orthorhombic BaPtCd (Pnma, no. 62), (101) slab | PBE | surface energy: 0.48 J m⁻²
hexagonal Mo$_3$S$_6$I$_2$ (P$\bar{6}$2m, no. 189), (10$\bar{1}$3) slab | r2SCAN+D4 | surface energy: 0.62 J m⁻²
LiLa2Mg3 (P4332) | r2SCAN | average volume per atom: 27.9 A^3/atom
Cu/Cu(100) at 355 K and 0.3 ML/s | PBE barriers and bonds in kinetic Monte Carlo | common logarithm of the number of islands per square centimeter: 12.68 | bare area fraction of the seed at θ = 1 ML: 8.87 %